## KMo2F7 (space group Fm-3m)
r2SCAN+U results
volume: 14 Å^3/atom

## Cs2NaAcI6 (space group Pmc21)
r2SCAN+rVV10 results
total magnetic moment per atom: 0.0 Bohr magnetons per atom